{"formula": "bare α-Al2O3(0001)", "case": "surface Al atom (bonded to 3 O, and to F of the adsorbate; 0.3 Å above the adsorbate-free surface's top heavy atom; one of 2 alike) beside the adsorbed product of the step MoF6 → MoF5* + F*, coverage 0.73 per nm²", "xc": "r2SCAN on r2SCAN+rVV10 geometries", "remark": "the product may have lower forms", "Bader effective charge of aluminum in the ground state [e]": 2.49, "final-state partial charge on Al from Bader analysis, including the charge of the core hole [e]": 2.98, "range of initial-state Al 2p3/2 core-level shifts among like atoms (max − min) [eV]": 0.23}
{"formula": "AlCl3(a) → AlCl2(a) + Cl(a) on Al3Sc(111)-Al/Sc", "xc": "rev-vdW-DF2", "remark": "this method puts whole depositions too far uphill", "ΔE_rxn (species adsorbed separately) [eV]": -0.23}